DFT results

1. GaAs [F-43m], P_Ga at the As core of the 90° Shockley partial dislocation, Burgers vector 1/6⟨112⟩, line along ⟨110⟩, glide plane (111), core structure: glide set, with the double-period reconstruction, one defect per 16.0 Å of line: HSE06 on r2SCAN geometries (remark: not checked against measurements; includes the potential of a charged line, which depends on the cell) charge transition level ε(0/-1) at the dislocation core, relative to the bulk VBM 0.67 eV, charge transition level ε(-1/-2) at the dislocation core, relative to the bulk VBM 0.71 eV
2. tantalum-doped 2H-WS2 (P63/mmc) at a doping concentration of 2.3×10²¹ cm⁻³ (12.5% of W sites), bulk layered crystal, periodic array of neutral dopants, at the undoped r2SCAN+rVV10 lattice, no spin-orbit coupling: HSE06 on r2SCAN+rVV10 geometries (remark: not checked against measurements) Fermi energy measured down from the top of the valence band in the dopant-free host with as many holes and a uniform neutralizing background 0.773 eV
3. monoclinic HfO2(001) between Ti3AlC(001) electrodes, C atom (bonded to 6 Ti at 2.02 to 2.16 Å; 4.0 Å from the defect's centre; 2.0 Å into the electrode from the electrode's outer plane) at O on C's site (2.1 Å into the electrode from the electrode's outer plane) in a stack: LAK ΔSCF on r2SCAN geometries (remark: atoms' shifts narrowly missed their lab check; one small model of the interface; the stack's own moments are left out) carbon 1s photoelectron binding energy E_b below the Fermi level, calibrated to one experimental reference line 282.07 eV, C 1s CLS vs. the average BE in the defect-free electrode interior 0.07 eV
4. bare NiSi(010), in the setting Pnma, whose b is the shortest axis versus amorphous SiO2 with 4.1 OH per nm², initial uptake of HfCl4 after the inhibitor aniline (100 Pa; a full layer wherever it stays), precursor at 10 Pa: transition-state theory on rev-vdW-DF2//r2SCAN+rVV10 (no better than guessing on published processes) (remark: this method missed its lab check on sticking probabilities; first steps on ideal surfaces, not a film's selectivity; one patch of a glass that a learned potential made; the slab has a lower form; this approach missed its lab check on selectivity; uptake on NiSi(010) is rough) log₁₀(r(NiSi(010))/r(SiO2)), T = 150 °C -17.5, log₁₀(r(NiSi(010))/r(SiO2)), T = 250 °C -14.7, log₁₀(r(NiSi(010))/r(SiO2)), T = 350 °C -12.5
5. Mn at the Σ3 (111)[1-10] symmetric tilt grain boundary in fcc Rh, one solute atom per 0.75 nm²: DFT (r2SCAN) (remark: not checked against measurements; the host has moments that may be an artifact) solute segregation energy at the fracture surface, lowest-energy site of both surfaces, relative to a substitutional site in bulk Rh (negative means attraction to the surface) -0.27 eV
6. Mo [Im-3m], Mn impurity on the (110) surface, unreconstructed, with the step along [1-11], on the vicinal (5 4 -1) surface with terraces 11.5 Å wide, one Mn per 8.1 Å of step, with Mn in place of a top-layer Mo atom at the step's foot: r2SCAN+rVV10 on rescaled PBEsol geometries (remark: relaxed with another moment than this method's) Mn site moment, m(Mn) 3.3 Bohr magnetons
7. an isolated pair of neutral Ag and Ta atoms, lowest electronic state found: scalar-relativistic r2SCAN E(HOMO) at a distance of 0.4 Å -4.76 eV, E(HOMO) at a distance of 0.45 Å -4.23 eV, E(HOMO) at a distance of 0.5 Å -3.42 eV, E(HOMO) at a distance of 0.6 Å -4.18 eV, E(HOMO) at a distance of 0.7 Å -4.17 eV, E(HOMO) at a distance of 0.8 Å -4.49 eV
8. amorphous InGaZnO4 with a low mass density of 4.75 g cm⁻³, O atom (bonded to 2 In and 2 Ga; 3.70 Å from the defect) at interstitial H (charge -1; as H on metal; nearest metals Ga at 1.5 Å, In at 3.0 Å, Ga at 3.2 Å, Ga at 3.4 Å and Ga at 3.5 Å): LAK on r2SCAN geometries (remark: such values missed their lab check; a learned potential made the glass; usually not the lowest form at this charge; the sign means little, as η is near 1) NQCC C_Q for ¹⁷O -2.15 MHz
9. amorphous In-Ga-O with In:Ga = 2:1, O atom (bonded to 2 In and 2 Ga at 1.92 to 2.26 Å), defect-free, quenched sample 2: DFT (r2SCAN) (remark: such values missed their lab check; a learned potential made the glass) NQCC C_Q for ¹⁷O 1.77 MHz, quadrupolar asymmetry 0.65
10. the gas-phase dissociation PtOBr2 → PtOBr + Br: r2SCAN-D4//ωB97X-D3(BJ) (remark: not checked against measurements; includes a large, rough spin-orbit shift; a ground state's spin is unsure) BDE(0 K) 2.00 eV
11. pair of neutral F and Ba atoms in vacuum, lowest electronic state found, spin-unrestricted: scalar-relativistic r2SCAN ⟨S²⟩ at 0.2 Å 0.75, ⟨S²⟩ at 0.25 Å 0.75, ⟨S²⟩ at 0.3 Å 0.75, ⟨S²⟩ at 0.35 Å 3.75, ⟨S²⟩ at 0.4 Å 3.75, ⟨S²⟩ at 0.45 Å 3.76
12. beta-Si3N4 [P63/m], O on N's site next to P on Si's site, in its lowest form at each charge: DD-r2SCAN (remark: not checked against measurements) (0/2-) defect level above the top of the valence band 5.16 eV, dε(0/-2)/dP, referenced to the VBM 16 meV/GPa, d[E_C − ε(0/-2)]/dP -2 meV/GPa
13. α-quartz SiO2, gallium replacing silicon neighboring hydrogen at an interstitial site (Ga_Si–H_i), charge 0, atom: O with 1 H at 0.98 Å, 1 Si at 1.68 Å and 1 Ga at 1.99 Å, 1.0 Å from the defect: DFT (r2SCAN) O Bader charge q (ground state) -1.45 e, Δq_Bader(O) relative to the pristine bulk 0.18 e
14. wurtzite AlN with 12.5% Li and 25% Si on the cation sublattice, stress-free, one quasi-random Al30Si12Li6N48 cell, single domain: DFT (PBEsol) (remark: not checked against measurements) elastic constant C11 341 GPa, elastic constant C12 117 GPa, elastic constant C13 99 GPa, elastic constant C33 320 GPa, elastic constant C44 104 GPa
15. CH3 on Al-terminated theta-CuAl2(001), 1.46 nm² cell: rev-vdW-DF2 (remark: not checked against measurements) average chemisorption or physisorption energy per adsorbate at 0.7 per nm², negative if bound -2.27 eV, average chemisorption or physisorption energy per adsorbate at 2.7 per nm², negative if bound -2.29 eV, average chemisorption or physisorption energy per adsorbate at 5.5 per nm², negative if bound -2.28 eV, average chemisorption or physisorption energy per adsorbate at 8.2 per nm², negative if bound -2.18 eV, average chemisorption or physisorption energy per adsorbate at 9.6 per nm², negative if bound -2.02 eV
16. gaseous C6H5NHSiH2NHSiH2NH2: ωB97X-D3(BJ) dipole moment 1.08 D
17. scission of surface-bound CHCC into surface-bound CH and C2 on W(110): harmonic transition-state theory on rev-vdW-DF2 (remark: this method missed its lab check on barriers) log10 k_f(200 °C) in s⁻¹ 9.8, log10 k_f(300 °C) in s⁻¹ 10.4, log10 k_f(400 °C) in s⁻¹ 10.8, log₁₀(k_−1/s⁻¹), reverse step, per site with θ = 1 for each reacting adsorbate, T = 300 °C -0.8
18. Bi2Te3-type In2Te3, r2SCAN structure: r2SCAN + Boltzmann transport with a constant mean free path (remark: this method missed its lab check; without dispersion, so weakly bound layers or chains may lie too far apart; the bands' parts of the mean Hall coefficient nearly cancel, so unequal scattering could change even its sign; so anisotropic that a polycrystal's value can lie far from the mean) ordinary Hall effect (OHE) coefficient in a weak a-axis magnetic field at 295 K (negative for electrons) -3.95 ×10⁻¹⁰ m³/C, low-field ordinary Hall coefficient R_H at 295 K for B ∥ c -17.3 ×10⁻¹⁰ m³/C, orientation-averaged normal Hall coefficient at 295 K (low field, negative for n-type conduction) -8.42 ×10⁻¹⁰ m³/C
19. 3C-SiC [F-43m], sodium replacing silicon (NaSi): DD-RSH-CAM (remark: a further charge may be stable) highest stable defect charge state 0.00 e, lowest stable defect charge state -2 e
20. short-circuited TiN(111)/AlN(0001)/TiN(111) capacitor with a wurtzite film and Ti-terminated electrodes, 16 cation planes thick, rock-salt TiN strained to fit the film, abrupt single-domain model: spin-polarized r2SCAN+rVV10 on geometries relaxed without spin (remark: the same calculation in r2SCAN+rVV10 missed its lab check; sensitive to spin; includes any change in the interface's bonding) change in electron barrier height on polarisation reversal (pointing away from the electrode minus towards it) -0.20 eV
21. baddeleyite (ZrO2), titanium at an interstitial site (Ti_i): hybrid DFT (HSE06) (remark: a lower state may be missing; less sure for a partly filled d or f shell; a charge may not be stable; the host's gap may be too narrow; this method missed its lab check) (1+/0) defect level above the top of the valence band 4.67 eV, (1+/0) defect level below the bottom of the conduction band 0.60 eV, (0/1-) defect level above the top of the valence band 4.75 eV, (0/1-) defect level below the bottom of the conduction band 0.51 eV, (1-/2-) defect level above the top of the valence band 5.14 eV, (1-/2-) defect level below the bottom of the conduction band 0.12 eV
22. amorphous AuAl, melt-quenched: DFT (PBEsol) (remark: a learned potential made the glass) mass density 10.7 g/cc, volume change from the P21/m crystal with as many atoms (uncertain by 0.5 points or more) 2.5 %
23. splitting of molecularly adsorbed O2 into 2 O adatoms on the Si-terminated PtSi(011) facet (axes ordered b < a < c): harmonic transition-state theory on r2SCAN+rVV10//rev-vdW-DF2 (remark: the same calculation in rev-vdW-DF2 missed its lab check on barriers; the surface itself rearranges; it probably has a faster way to split; no saddle, as the path falls straight to the products; a reactant or product has no intact minimum) log₁₀(k_−1/s⁻¹), reverse step, per site with θ = 1 for each reacting adsorbate, T = 300 °C -14.0
24. trivalent Ge center back-bonded to two Ge atoms and one O atom near the Ge(001)/HfO2 interface, 0.4 Å into the Ge from interface 2, the lower (001) face of Ge against HfO2, total charge +1, reaction: Ge-H + H in a bond of the channel → bare Ge + H2: DFT (r2SCAN) (remark: one path at one site in one model; an end point may not be fully relaxed; may include a change elsewhere in the stack; not checked against measurements) E_IS − [E(DB⁰) + E(H2, gas) + E(h⁺ at Ge VBM)] 0.34 eV